First-principles data

Within PET-OMat-S+D3(BJ) (machine-learned potential), Se-site Bi in TiSnS3Se (P3m1, no. 156) (1 in 4) is found to have an energy of substitution of 1.73 eV.